DFT results

crystal & case & method & electron effective mass m* [m_e] \\
\hline
wurtzite BeO & - & LDA (VWN) & 0.62 \\
cubic Rb₂Se & (001)-plane biaxial strain: -2.25% & WC & 0.31 \\